formula & system & theory & remark & result \\
\hline
amorphous InGaZnO$_4$ & O atom (bonded to 3 In and 1 Zn; 3.53 Å from the defect) at an O vacancy (charge 0; the missing O was bonded to 1 In and 2 Ga; nearest metals Ga at 1.6 Å, Ga at 1.8 Å, In at 2.3 Å, Zn at 2.9 Å and Zn at 3.0 Å) & r²SCAN & not checked against measurements; a learned potential made the glass; with the core hole its sign may differ & initial-state O 1s binding-energy shift (relative to its element's mean in the defect-free film) -0.29 eV; initial-state O 1s binding-energy shift (relative to the same atom without the defect) -0.01 eV \\
a-SiO$_2$ (4.1 OH/nm²) & reaction [C2H3O2]* + Hf(NMe2)4 → NMe2* + [C2H3O2]Hf(NMe2)3 (Hf(NMe2)4 = tetrakis(dimethylamido)hafnium) at a full inhibitor layer of acetic acid (bound by AcOH + OH* → C2H3O2* + H2O; 3.4 per nm²), supercell area 1.45 nm², p$_{gas}$ = 10 Pa & transition-state theory on optB88-vdW//r2SCAN+rVV10 & not checked against measurements; from a constrained structure, not a true saddle; one patch of a glass that a learned potential made; the slab has a lower form; with estimated vibrations & log10 of the net rate per site in s⁻¹, ignoring competing reactions (150 °C) 4.1; log10 of the net rate per site in s⁻¹, ignoring competing reactions (250 °C) 3.7; log10 of the net rate per site in s⁻¹, ignoring competing reactions (350 °C) 2.5 \\